DFT results

- NbS₄W [Cm]: RPBE (remark: doubtful: it includes the strain energy of another functional's geometry) ΔEf -0.75 eV/atom
- AuBiCuSn [P3m1]: PET-MAD-S 1.6 (machine-learned potential) ΔEf -0.01 eV/atom
- RuSiZr [P6̄2m]: DFT-LDA (remark: doubtful: it includes the strain energy of another functional's geometry) ΔEf -0.95 eV/atom
- HfN₆Zr₅ [P6̄m2]: optB88-vdW ΔEf -1.95 eV/atom
- wurtzite AlP [P63mc]: rSCAN (remark: doubtful: it includes the strain energy of another functional's geometry) ΔEf -0.77 eV/atom [experimental value: AlP (F-43m): formation enthalpy = -39.3 kcal/mol (298 K)]
- GaInN₈Sc₆ [Immm]: r2SCAN+SOC (remark: doubtful: it includes the strain energy of another functional's geometry) ΔEf -1.60 eV/atom
- MgO₃Sn₂ [Cmme], isolated sheet, 1 layer: r2SCAN+D3(BJ) ΔEf -1.66 eV/atom
- Al₈AsIn₂P₅Sb₄ [Cm]: DFT (PBEsol) ΔEf -0.28 eV/atom
- Bi₂GaSbTe₆ [Cm], isolated sheet, 1 layer: DFT-LDA (remark: doubtful: it includes the strain energy of another functional's geometry) ΔEf -0.08 eV/atom
- Sn4S5Te2Se [Cm]: r2SCAN meta-GGA ΔEf -0.38 eV/atom
- TaVNb2O10 [Pm]: DFT (PBE) ΔEf -2.56 eV/atom
- MgTe₃Zn₂ [P3m1]: PET-MAD-S 1.6 (machine-learned potential) ΔEf -0.74 eV/atom
- PbSi₂ [P6̄m2]: DFT (PBE) ΔEf 0.39 eV/atom
- HSeY [P6̄m2]: DFT (PBEsol) ΔEf -1.54 eV/atom
- Sb₂SnTe₄ [R3̄m]: r2SCAN meta-GGA (remark: doubtful: it includes the strain energy of another functional's geometry) ΔEf -0.17 eV/atom [experimental value: formation enthalpy = -140.4 kJ/mol, or -0.2079 eV/atom (298 K, EMF)]
- ordered Sb₂Se₁.₅S₁.₅ [P2/m]: PBE+D3(BJ) ΔEf -0.30 eV/atom